Simulation summary

Ge diffusion along the coincidence interface of Rh(111) with O-terminated α-quartz SiO2(0001), matched at 13:4 surface cells, rotated by 13.9°, SiO2 strained by -1.5% and -1.5% by PBEsol (remark: the same calculation in r2SCAN missed its lab check; an idealized interface; metastable, as the host can rebuild around the defect) → Ge interstitial/interstitialcy migration energy, [-101] direction 1.36 eV, Ge interstitial/interstitialcy migration energy, [1-21] direction 1.36 eV